Relaxed structures from a DFT study of Pd on Hf's site at the coherent twin boundary through the cations on (111) in HfN (Fm-3m)

They can include metastable forms and reference structures, such as a clean host or a free molecule. Learned potentials proposed many of the starting structures, and made any amorphous part.

A guest at one site (Hf125N126Pd), relaxed in r2SCAN:
252
Lattice="9.6 0 0 -4.8 8.3139 0 0 0 36.7369" pbc="T T T"
Hf 1.597 0.922 1.244
Hf 4.803 0.922 1.244
Hf 8 0.927 1.242
Hf -0.018 3.706 1.228
Hf 3.2 3.698 1.244
Hf 6.418 3.706 1.228
Hf -1.6 6.445 1.228
Hf 1.597 6.465 1.242
Hf 4.803 6.465 1.242
N 3.2 7.39 2.489
N 3.2 1.848 2.552
N 0.025 1.865 2.55
N 6.375 1.865 2.55
N -1.6 4.619 2.573
N 1.598 4.589 2.55
N 4.802 4.589 2.55
N -3.173 7.403 2.55
N -0.027 7.403 2.55
Hf 8 2.751 3.846
Hf 0.017 5.553 3.846
Hf 3.2 5.596 3.788
Hf 6.383 5.553 3.846
Hf 1.646 8.287 3.788
Hf 4.754 8.287 3.788
Hf 1.596 2.774 3.864
Hf 4.804 2.774 3.864
Hf -1.6 8.309 3.864
N 1.414 0.817 5.098
N 4.986 0.817 5.098
N 3.2 3.909 5.098
N 8 0.939 5.186
N 0.01 3.689 5.19
N 6.39 3.689 5.19
N -1.6 6.478 5.19
N 1.587 6.459 5.186
N 4.813 6.459 5.186
Pd 3.2 1.848 5.891
Hf 3.2 7.39 6.433
Hf 0.062 1.853 6.515
Hf 6.338 1.853 6.515
Hf -1.6 4.619 6.493
Hf 1.626 4.563 6.515
Hf 4.774 4.563 6.515
Hf -3.164 7.44 6.515
Hf -0.036 7.44 6.515
N 0.003 0.002 7.739
N 6.397 0.002 7.739
N 8 2.751 7.725
N 3.2 5.539 7.739
N 0.017 5.553 7.725
N 6.383 5.553 7.725
N 1.523 2.816 7.816
N 4.877 2.816 7.816
N -1.6 8.225 7.816
Hf 1.626 0.939 9.11
Hf 4.774 0.939 9.11
Hf 8 0.908 9.124
Hf 3.2 3.665 9.11
Hf 1.614 6.474 9.124
Hf 4.786 6.474 9.124
Hf -0.026 3.71 9.163
Hf 6.426 3.71 9.163
Hf -1.6 6.436 9.163
N 0.003 0.002 10.526
N 6.397 0.002 10.526
N 1.59 2.777 10.536
N 4.81 2.777 10.536
N 8 2.764 10.527
N 0.007 5.546 10.527
N 3.2 5.539 10.526
N 6.393 5.546 10.527
N -1.6 8.302 10.536
Hf -0.003 1.844 11.767
Hf 3.2 1.848 11.772
Hf 6.403 1.844 11.767
Hf -1.6 4.619 11.811
Hf 1.602 4.623 11.767
Hf 4.798 4.623 11.767
Hf -3.205 7.39 11.767
Hf 0.005 7.39 11.767
Hf 3.2 7.39 11.79
N 1.602 0.925 13.072
N 4.798 0.925 13.072
N 8 0.927 13.073
N 0.008 3.691 13.071
N 3.2 3.692 13.072
N 6.392 3.691 13.071
N -1.6 6.475 13.071
N 1.598 6.465 13.073
N 4.802 6.465 13.073
Hf 0.001 0.001 14.404
Hf 6.399 0.001 14.404
Hf 1.593 2.776 14.404
Hf 4.807 2.776 14.404
Hf 8 2.768 14.406
Hf 0.003 5.544 14.406
Hf 3.2 5.541 14.404
Hf 6.397 5.544 14.406
Hf -1.6 8.305 14.404
N 0.001 1.846 15.707
N 3.2 1.848 15.696
N 6.399 1.846 15.707
N -1.6 4.619 15.704
N 1.602 4.619 15.707
N 4.798 4.619 15.707
N -3.201 7.392 15.707
N 0.001 7.392 15.707
N 3.2 7.39 15.705
Hf 1.602 0.925 17.002
Hf 4.798 0.925 17.002
Hf 8 0.927 17
Hf 0.002 3.694 17.001
Hf 3.2 3.693 17.002
Hf 6.398 3.694 17.001
Hf -1.6 6.469 17.001
Hf 1.597 6.465 17
Hf 4.803 6.465 17
N -1.6 2.773 18.311
N 1.599 2.772 18.312
N 4.801 2.772 18.312
N -3.199 5.542 18.311
N -0.001 5.542 18.311
N 3.2 5.545 18.309
N -1.6 8.312 18.312
N 1.602 8.313 18.309
N 4.798 8.313 18.309
Hf 0 1.846 19.62
Hf 3.2 1.848 19.614
Hf 6.4 1.846 19.62
Hf -1.6 4.619 19.618
Hf 1.601 4.619 19.62
Hf 4.799 4.619 19.62
Hf -3.201 7.391 19.62
Hf 0.001 7.391 19.62
Hf 3.2 7.39 19.619
N 1.601 0.925 20.915
N 4.799 0.925 20.915
N 8 0.925 20.915
N 0 3.695 20.913
N 3.2 3.693 20.915
N 6.4 3.695 20.913
N -1.6 6.467 20.913
N 1.599 6.466 20.915
N 4.801 6.466 20.915
Hf 3.2 0.001 22.219
Hf -1.6 2.774 22.22
Hf 1.6 2.771 22.219
Hf 4.8 2.771 22.219
Hf -3.198 5.541 22.22
Hf -0.002 5.541 22.22
Hf 3.2 5.545 22.219
Hf 1.602 8.313 22.219
Hf 4.798 8.313 22.219
N 0.001 1.845 23.548
N 3.2 1.848 23.55
N 6.399 1.845 23.548
N -1.6 4.619 23.549
N 1.602 4.619 23.548
N 4.798 4.619 23.548
N -3.201 7.392 23.548
N 0.001 7.392 23.548
N 3.2 7.39 23.55
Hf 1.601 0.924 24.84
Hf 4.799 0.924 24.84
Hf 8 0.924 24.837
Hf -0.002 3.696 24.835
Hf 3.2 3.694 24.84
Hf 6.402 3.696 24.835
Hf -1.6 6.464 24.835
Hf 1.6 6.466 24.837
Hf 4.8 6.466 24.837
N -0.001 0 26.1
N 6.401 0 26.1
N -1.6 2.771 26.103
N 1.599 2.772 26.101
N 4.801 2.772 26.101
N -3.2 5.543 26.103
N 0 5.543 26.103
N 3.2 5.543 26.1
N -1.6 8.313 26.101
Hf 0.001 1.847 27.49
Hf 3.2 1.848 27.491
Hf 6.399 1.847 27.49
Hf -1.6 4.619 27.491
Hf 1.6 4.618 27.49
Hf 4.8 4.618 27.49
Hf -3.2 7.391 27.49
Hf 0 7.391 27.49
Hf 3.2 7.39 27.492
N 0 0 28.878
N 3.2 0.002 28.882
N 6.401 0 28.878
N 1.602 2.77 28.882
N 4.798 2.77 28.882
N 8 2.768 28.882
N 0.003 5.544 28.882
N 3.2 5.543 28.878
N 6.397 5.544 28.882
Hf 1.596 0.922 30.137
Hf 4.804 0.922 30.137
Hf 8 0.92 30.136
Hf 0 3.695 30.128
Hf 3.2 3.7 30.137
Hf 6.4 3.695 30.128
Hf -1.6 6.466 30.128
Hf 1.603 6.468 30.136
Hf 4.797 6.468 30.136
N 3.2 1.848 31.421
N 0.004 1.855 31.43
N 6.396 1.855 31.43
N -1.6 4.619 31.432
N 1.596 4.612 31.43
N 4.804 4.612 31.43
N -3.192 7.39 31.43
N -0.008 7.39 31.43
N 3.2 7.39 31.428
Hf 3.2 0.009 32.767
Hf 1.608 2.767 32.767
Hf 4.792 2.767 32.767
Hf 8 2.762 32.764
Hf 0.008 5.547 32.764
Hf 3.2 5.548 32.76
Hf 6.392 5.547 32.764
Hf 1.605 8.311 32.76
Hf 4.795 8.311 32.76
N 1.594 0.92 34.062
N 4.806 0.92 34.062
N 8 0.927 34.069
N -0.007 3.699 34.053
N 3.2 3.702 34.062
N 6.407 3.699 34.053
N -1.6 6.458 34.053
N 1.597 6.465 34.069
N 4.803 6.465 34.069
Hf 3.2 7.39 35.34
Hf 3.2 1.848 35.36
Hf 0.006 1.857 35.358
Hf 6.394 1.857 35.358
Hf -1.6 4.619 35.371
Hf 1.595 4.609 35.358
Hf 4.805 4.609 35.358
Hf -3.189 7.39 35.358
Hf -0.011 7.39 35.358
N 3.2 0.002 36.681
N 1.602 2.77 36.681
N 4.798 2.77 36.681
N 8 2.759 36.66
N 0.01 5.549 36.66
N 3.2 5.546 36.655
N 6.39 5.549 36.66
N 1.603 8.312 36.655
N 4.797 8.312 36.655

A guest at one site (Hf125N126Pd), relaxed in r2SCAN:
252
Lattice="9.6 0 0 -4.8 8.3139 0 0 0 36.7369" pbc="T T T"
Hf 1.601 0.926 1.228
Hf 4.799 0.936 1.243
Hf 8.004 0.936 1.243
Hf -0.006 3.69 1.243
Hf 3.209 3.69 1.243
Hf 6.401 3.697 1.242
Hf -1.609 6.465 1.243
Hf 1.601 6.468 1.23
Hf 4.811 6.465 1.243
N 6.401 1.842 2.538
N -1.592 4.624 2.538
N 1.601 4.618 2.525
N 4.795 4.624 2.538
N -0.001 7.393 2.525
N 3.203 7.393 2.525
N 0.006 1.847 2.552
N 3.197 1.847 2.552
N -3.199 7.397 2.552
Hf 4.818 2.783 3.844
Hf 7.984 2.783 3.844
Hf 0.008 5.548 3.847
Hf 3.194 5.548 3.847
Hf 6.401 5.525 3.844
Hf 1.601 8.308 3.847
Hf 0.001 0.002 3.854
Hf 3.201 0.002 3.854
Hf 1.601 2.773 3.854
N 1.601 6.468 5.12
N 1.601 0.926 5.193
N 4.781 0.946 5.178
N 8.022 0.946 5.178
N -0.007 3.669 5.178
N 3.209 3.669 5.178
N 6.401 3.697 5.191
N -1.627 6.475 5.178
N 4.829 6.475 5.178
Hf 1.601 4.669 6.413
Hf 0.043 7.368 6.412
Hf 3.16 7.368 6.412
Hf 0.01 1.844 6.501
Hf 3.192 1.844 6.501
Hf 6.401 1.843 6.467
Hf -1.593 4.624 6.467
Hf 4.795 4.624 6.467
Hf -3.199 7.403 6.501
N 6.401 0 7.736
N 1.601 2.948 7.694
N 0.003 5.545 7.736
N 3.199 5.545 7.736
N -1.447 8.228 7.694
N 4.649 8.228 7.694
N -1.574 2.759 7.751
N 4.776 2.759 7.751
N -3.199 5.573 7.751
Pd 1.601 0.926 8.648
Hf 4.796 0.884 9.138
Hf 8.006 0.884 9.138
Hf 0.039 3.713 9.138
Hf 3.163 3.713 9.138
Hf 6.401 3.697 9.123
Hf -1.566 6.493 9.138
Hf 1.601 6.468 9.127
Hf 4.768 6.493 9.138
N 6.401 0.003 10.518
N -1.578 2.761 10.507
N 4.78 2.761 10.507
N 0 5.544 10.518
N 3.202 5.544 10.518
N -3.199 5.569 10.507
N 1.601 2.871 10.579
N -1.514 8.267 10.578
N 4.716 8.267 10.578
Hf 0.035 1.83 11.728
Hf 3.167 1.83 11.728
Hf -3.199 7.431 11.728
Hf 6.401 1.849 11.777
Hf -1.599 4.621 11.777
Hf 4.801 4.621 11.777
Hf 1.601 4.663 11.818
Hf 0.038 7.371 11.819
Hf 3.164 7.371 11.819
N 1.601 0.926 13.074
N 4.791 0.937 13.074
N 8.011 0.937 13.074
N -0.004 3.683 13.074
N 3.206 3.683 13.074
N 6.401 3.697 13.064
N -1.614 6.471 13.074
N 1.601 6.468 13.135
N 4.816 6.471 13.074
Hf 0.003 0.003 14.392
Hf 3.199 0.003 14.392
Hf 1.601 2.771 14.392
Hf 4.811 2.779 14.399
Hf 7.991 2.779 14.399
Hf 0.007 5.548 14.41
Hf 3.195 5.548 14.41
Hf 6.401 5.533 14.4
Hf 1.601 8.309 14.41
N 0.005 1.847 15.695
N 3.197 1.847 15.695
N 6.401 1.847 15.705
N -1.597 4.622 15.705
N 1.601 4.614 15.713
N 4.799 4.622 15.705
N -3.199 7.397 15.695
N -0.005 7.396 15.713
N 3.207 7.396 15.713
Hf 1.601 0.926 17.009
Hf 4.8 0.932 17.001
Hf 8.002 0.932 17.001
Hf -0.004 3.693 17.001
Hf 3.206 3.693 17.001
Hf 6.401 3.697 17.006
Hf -1.605 6.466 17.001
Hf 1.601 6.468 17.014
Hf 4.807 6.466 17.001
N 3.205 0 18.309
N 6.401 0.002 18.311
N 9.597 0 18.309
N -1.599 2.773 18.316
N 1.601 2.777 18.309
N 4.802 2.773 18.316
N -3.199 5.544 18.316
N 0.001 5.545 18.311
N 3.201 5.545 18.311
Hf 0.003 1.848 19.619
Hf 3.199 1.848 19.619
Hf 6.401 1.846 19.619
Hf -1.596 4.622 19.619
Hf 1.601 4.619 19.625
Hf 4.798 4.622 19.619
Hf -3.199 7.394 19.619
Hf -0.001 7.393 19.625
Hf 3.203 7.393 19.625
N 1.601 0.926 20.919
N 4.801 0.928 20.916
N 8.002 0.928 20.916
N -0.001 3.695 20.916
N 3.203 3.695 20.916
N 6.401 3.697 20.913
N -1.601 6.467 20.916
N 1.601 6.468 20.913
N 4.804 6.467 20.916
Hf 3.204 0 22.217
Hf 6.401 0 22.219
Hf 9.599 0 22.217
Hf -1.599 2.773 22.22
Hf 1.601 2.776 22.217
Hf 4.801 2.773 22.22
Hf -3.199 5.545 22.22
Hf 0.003 5.545 22.219
Hf 3.2 5.545 22.219
N 6.401 1.848 23.549
N -1.598 4.621 23.549
N 4.8 4.621 23.549
N 0.003 1.848 23.551
N 3.199 1.848 23.551
N 1.601 4.619 23.553
N -3.199 7.394 23.551
N -0.001 7.393 23.553
N 3.203 7.393 23.553
Hf 1.601 0.926 24.844
Hf 4.803 0.927 24.843
Hf 7.999 0.927 24.844
Hf -0.001 3.698 24.844
Hf 3.203 3.698 24.844
Hf 6.401 3.697 24.839
Hf -1.599 6.466 24.844
Hf 1.601 6.468 24.841
Hf 4.801 6.466 24.844
N 0.001 0.002 26.099
N 3.201 0.002 26.099
N 6.401 0.002 26.1
N -1.599 2.773 26.1
N 1.601 2.773 26.099
N 4.802 2.773 26.1
N -3.199 5.544 26.1
N 0.001 5.544 26.1
N 3.201 5.544 26.1
Hf 0.001 1.85 27.49
Hf 3.202 1.85 27.49
Hf 6.401 1.849 27.49
Hf -1.599 4.621 27.489
Hf 1.601 4.622 27.49
Hf 4.801 4.621 27.49
Hf -3.199 7.391 27.49
Hf 0.002 7.391 27.49
Hf 3.2 7.391 27.49
N 0 0.001 28.881
N 3.203 0.001 28.881
N 6.401 0.001 28.879
N -1.6 2.774 28.879
N 1.601 2.775 28.881
N 4.802 2.774 28.879
N -3.199 5.543 28.879
N 0.002 5.545 28.879
N 3.2 5.545 28.879
Hf 1.601 0.926 30.135
Hf 4.804 0.927 30.14
Hf 7.999 0.927 30.14
Hf -0.002 3.698 30.14
Hf 3.204 3.698 30.14
Hf 6.401 3.697 30.148
Hf -1.599 6.465 30.14
Hf 4.801 6.465 30.14
Hf 1.601 6.468 30.151
N 0.006 1.846 31.433
N 3.196 1.846 31.433
N 6.401 1.845 31.433
N -1.595 4.623 31.433
N 1.601 4.616 31.428
N 4.798 4.623 31.433
N -3.199 7.398 31.433
N -0.003 7.394 31.428
N 3.205 7.394 31.428
Hf -1.602 2.775 32.757
Hf 1.601 2.782 32.763
Hf 4.804 2.775 32.757
Hf -3.199 5.541 32.757
Hf 0.004 5.546 32.76
Hf 3.199 5.546 32.76
Hf -1.591 8.311 32.763
Hf 1.601 8.313 32.76
Hf 4.794 8.311 32.763
N 1.601 0.926 34.054
N 4.799 0.93 34.066
N 8.003 0.93 34.066
N -0.002 3.693 34.066
N 3.204 3.693 34.066
N 6.401 3.697 34.073
N -1.604 6.468 34.066
N 1.601 6.468 34.068
N 4.806 6.468 34.066
Hf 0.007 1.846 35.367
Hf 3.195 1.846 35.367
Hf 6.401 1.843 35.364
Hf -1.593 4.624 35.364
Hf 1.601 4.62 35.36
Hf 4.796 4.624 35.364
Hf -3.199 7.399 35.366
Hf 0 7.393 35.36
Hf 3.202 7.393 35.36
N 6.401 0 36.676
N -1.602 2.775 36.663
N 1.601 2.781 36.675
N 4.804 2.775 36.662
N -3.199 5.541 36.662
N 0.002 5.545 36.676
N 3.2 5.545 36.676
N -1.592 8.312 36.675
N 4.795 8.312 36.675

A guest at one site (Hf125N126Pd), relaxed in r2SCAN:
252
Lattice="9.6 0 0 -4.8 8.3139 0 0 0 36.7369" pbc="T T T"
Hf 1.601 0.925 1.246
Hf 4.801 0.918 1.24
Hf 8.006 0.928 1.243
Hf -0.014 3.709 1.227
Hf 3.195 3.7 1.24
Hf 6.429 3.712 1.219
Hf -1.596 6.448 1.227
Hf 1.599 6.467 1.227
Hf 4.806 6.471 1.243
N 6.379 1.865 2.54
N 4.804 4.593 2.54
N 3.191 7.386 2.478
N 0.033 1.87 2.55
N 3.206 1.852 2.554
N -1.597 4.621 2.573
N 1.6 4.595 2.552
N -3.165 7.409 2.55
N -0.021 7.403 2.552
Hf 8.005 2.749 3.844
Hf 4.823 2.786 3.83
Hf 0.018 5.554 3.838
Hf 3.211 5.606 3.787
Hf 6.383 5.559 3.844
Hf 1.659 8.293 3.787
Hf 4.754 8.288 3.791
Hf 3.19 0.018 3.884
Hf 1.61 2.755 3.884
N 1.446 0.835 5.112
N 4.97 0.771 5.079
N 3.153 3.92 5.079
N 7.998 0.942 5.187
N 0.008 3.694 5.187
N 6.395 3.693 5.184
N -1.597 6.475 5.187
N 1.582 6.457 5.18
N 4.814 6.457 5.187
Pd 3.435 1.984 5.95
Hf 3.198 7.39 6.429
Hf 0.055 1.845 6.506
Hf 6.34 1.851 6.505
Hf -1.606 4.616 6.493
Hf 1.615 4.562 6.519
Hf 4.772 4.566 6.505
Hf -3.176 7.44 6.506
Hf -0.042 7.432 6.519
N 6.39 0.003 7.733
N 7.989 2.749 7.722
N 0.011 5.55 7.724
N 3.197 5.534 7.733
N 6.375 5.545 7.722
N 4.795 8.312 7.739
N 1.518 2.802 7.799
N 4.882 2.82 7.834
N -1.615 8.229 7.799
Hf 1.62 0.936 9.102
Hf 4.769 0.937 9.109
Hf 7.995 0.906 9.122
Hf 3.195 3.662 9.109
Hf 1.609 6.472 9.12
Hf 4.781 6.472 9.122
Hf -0.031 3.706 9.156
Hf 6.422 3.709 9.165
Hf -1.607 6.435 9.156
N 6.391 0 10.522
N 9.599 0 10.522
N 1.585 2.775 10.529
N 4.805 2.775 10.538
N 7.997 2.763 10.524
N 0.002 5.544 10.523
N 3.194 5.536 10.522
N 6.391 5.546 10.524
N -1.605 8.3 10.529
Hf -0.007 1.842 11.762
Hf 3.196 1.846 11.768
Hf 6.399 1.842 11.763
Hf -1.605 4.617 11.808
Hf 1.598 4.621 11.763
Hf 4.794 4.622 11.763
Hf -3.209 7.388 11.762
Hf 0 7.389 11.763
Hf 3.195 7.388 11.785
N 1.598 0.924 13.068
N 4.794 0.924 13.068
N 7.996 0.925 13.07
N 0.004 3.689 13.066
N 3.196 3.691 13.068
N 6.387 3.689 13.068
N -1.604 6.474 13.066
N 1.594 6.463 13.069
N 4.798 6.463 13.07
Hf 9.598 -0.001 14.401
Hf 1.588 2.774 14.401
Hf 4.803 2.774 14.401
Hf 7.997 2.767 14.402
Hf -0.002 5.542 14.401
Hf 3.196 5.54 14.401
Hf 6.394 5.543 14.402
Hf -1.604 8.303 14.401
Hf 1.595 8.313 14.401
N -0.003 1.844 15.703
N 3.196 1.846 15.692
N 6.396 1.844 15.703
N -1.604 4.617 15.702
N 1.599 4.618 15.703
N 4.794 4.618 15.703
N -3.205 7.39 15.703
N -0.002 7.391 15.703
N 3.196 7.389 15.701
Hf 1.599 0.924 16.998
Hf 4.795 0.924 16.998
Hf 7.996 0.926 16.996
Hf -0.001 3.693 16.997
Hf 3.197 3.691 16.998
Hf 6.394 3.693 16.997
Hf -1.603 6.468 16.997
Hf 1.594 6.464 16.997
Hf 4.799 6.463 16.996
N 1.596 2.771 18.308
N 4.798 2.771 18.309
N 7.997 2.772 18.307
N -0.005 5.541 18.307
N 3.197 5.544 18.305
N 6.398 5.541 18.307
N -1.603 8.311 18.308
N 1.599 8.312 18.305
N 4.795 8.312 18.304
Hf -0.003 1.845 19.617
Hf 3.197 1.847 19.61
Hf 6.397 1.845 19.616
Hf -1.603 4.618 19.614
Hf 1.599 4.619 19.616
Hf 4.796 4.619 19.616
Hf -3.204 7.39 19.617
Hf -0.001 7.39 19.616
Hf 3.198 7.39 19.616
N 1.599 0.924 20.912
N 4.796 0.924 20.912
N 7.997 0.924 20.912
N -0.002 3.694 20.909
N 3.198 3.693 20.912
N 6.397 3.694 20.909
N -1.602 6.466 20.909
N 1.596 6.465 20.911
N 4.798 6.465 20.912
Hf 3.198 0 22.216
Hf -1.602 2.774 22.216
Hf 1.598 2.771 22.216
Hf 4.798 2.771 22.216
Hf -3.199 5.541 22.216
Hf -0.005 5.54 22.217
Hf 3.198 5.545 22.215
Hf 1.6 8.312 22.215
Hf 4.796 8.312 22.214
N -0.001 1.845 23.545
N 3.198 1.847 23.546
N 6.397 1.845 23.545
N -1.602 4.618 23.545
N 1.601 4.619 23.544
N 4.796 4.619 23.545
N -3.204 7.392 23.545
N 0 7.392 23.544
N 3.199 7.39 23.547
Hf 1.599 0.924 24.837
Hf 4.797 0.924 24.837
Hf 7.998 0.924 24.834
Hf -0.004 3.696 24.831
Hf 3.198 3.694 24.837
Hf 6.401 3.696 24.832
Hf -1.602 6.464 24.831
Hf 1.598 6.466 24.834
Hf 4.799 6.466 24.834
N 6.399 0 26.096
N 9.598 0 26.095
N 1.597 2.772 26.098
N 4.8 2.772 26.097
N 7.999 2.772 26.099
N -0.002 5.542 26.099
N 3.199 5.543 26.096
N 6.399 5.542 26.099
N -1.601 8.312 26.098
Hf 0 1.848 27.487
Hf 3.199 1.848 27.487
Hf 6.399 1.848 27.487
Hf -1.601 4.619 27.488
Hf 1.599 4.619 27.487
Hf 4.799 4.619 27.487
Hf -3.201 7.391 27.487
Hf -0.001 7.391 27.487
Hf 3.199 7.39 27.488
N -0.001 0 28.872
N 3.199 0.003 28.879
N 6.401 0.001 28.875
N 1.602 2.77 28.879
N 4.798 2.771 28.878
N 7.999 2.768 28.879
N 0.003 5.545 28.879
N 3.201 5.544 28.875
N 6.396 5.545 28.879
Hf 1.594 0.921 30.135
Hf 4.804 0.923 30.132
Hf 8.003 0.921 30.136
Hf -0.001 3.695 30.124
Hf 3.201 3.7 30.132
Hf 6.401 3.696 30.126
Hf -1.601 6.467 30.124
Hf 1.603 6.469 30.132
Hf 4.798 6.471 30.136
N 0.005 1.858 31.427
N 3.203 1.85 31.418
N 6.393 1.856 31.425
N -1.597 4.621 31.429
N 1.596 4.614 31.427
N 4.803 4.61 31.425
N -3.189 7.391 31.427
N -0.007 7.391 31.427
N 3.198 7.39 31.424
Hf 3.2 0.011 32.763
Hf 6.408 0.002 32.756
Hf 1.608 2.767 32.763
Hf 4.795 2.769 32.767
Hf 7.999 2.761 32.759
Hf 0.008 5.548 32.762
Hf 3.205 5.55 32.756
Hf 6.39 5.548 32.759
Hf 4.795 8.312 32.755
N -0.006 3.7 34.048
N -1.599 6.46 34.048
N 1.594 0.921 34.061
N 4.806 0.918 34.057
N 8.004 0.929 34.069
N 3.198 3.705 34.057
N 6.411 3.702 34.052
N 1.597 6.465 34.063
N 4.806 6.469 34.069
Hf 3.198 7.39 35.336
Hf 0.007 1.861 35.357
Hf 3.204 1.851 35.355
Hf 6.394 1.857 35.352
Hf -1.597 4.622 35.369
Hf 1.597 4.611 35.358
Hf 4.805 4.61 35.352
Hf -3.186 7.391 35.357
Hf -0.009 7.392 35.358
N 0 0.001 36.651
N 3.198 0.006 36.678
N 6.408 0.005 36.653
N 1.604 2.768 36.678
N 4.802 2.773 36.681
N 8.002 2.758 36.655
N 3.207 5.548 36.653
N 0.012 5.55 36.658
N 6.389 5.552 36.655
